Simulation summary

Within transition-state theory on rev-vdW-DF2//r²SCAN+rVV10, tetrakis(dimethylamido)hafnium adsorbed on a full inhibitor layer of (dimethylamino)dimethyl(octyl)silane (bound by SiMe2(nOct)(NMe2) → SiC11H26N* + CH3*; 1.3 per nm²) on clean tungsten (110) surface (1.48 nm² cell) (remark: not checked against measurements; its electronic state is in doubt; with estimated vibrations) is found to have a log10 of the rate constant of molecular desorption in s⁻¹ (150 °C) of 12.2.
Within HSE06-D3(BJ)//r²SCAN+rVV10, the reaction [C8H17O3P]H* + Hf(NMe2)4 → [C8H17O3P]Hf(NMe2)3* + HNMe2 (Hf(NMe2)4 = tetrakis(dimethylamido)hafnium) at a full inhibitor layer of octylphosphonic acid (bound by OctPO3H2 + OH* → PC8H18O3* + H2O; 4.1 per nm²), less one molecule per cell, on a-SiO₂ (4.1 OH/nm²) (1.45 nm² cell) (remark: not checked against measurements; one patch of a glass that a learned potential made; the reference layer relaxed to a lower form; the slab has a lower form) is found to have a reaction energy (from the separated reactants to the adsorbed products) of -1.31 eV.
Within transition-state theory on r²SCAN+rVV10, the reaction O-H* + Hf(OiPr)4 → O-Hf(OiPr)3* + iPrOH (Hf(OiPr)4 = tetraisopropoxohafnium) at a full inhibitor layer of aniline (bound by aniline + OH* → C6H6N* + H2O; 4.2 per nm²) on amorphous HfO2 with 6.7 OH per nm² (1.19 nm² cell, gas at 10 Pa) (remark: not checked against measurements; a surface atom is drawn up, over an unknown barrier; an unconfirmed saddle; crowded by its periodic images; one patch of a glass that a learned potential made; with estimated vibrations) is found to have a log10 of the net rate per site in s⁻¹, ignoring competing reactions (150 °C) of -13.2, a log10 of the net rate per site in s⁻¹, ignoring competing reactions (250 °C) of -11.7 and a log10 of the net rate per site in s⁻¹, ignoring competing reactions (350 °C) of -10.7.
Within r²SCAN+rVV10, tricarbonyl(cycloheptatriene)molybdenum adsorbed on a full inhibitor layer of 3-hexyne (bound by hexyne → C6H9* + ½ H2; 2.8 per nm²) on bare (100) face of TiN (1.78 nm² cell) is found to have a shortest distance from the molecule's O to the surface's Ti of 2.60 Å, a height of the precursor's Mo above the undisturbed layer's top heavy atom of 0.8 Å and a net Bader charge of the adsorbed molecule of -0.18 e.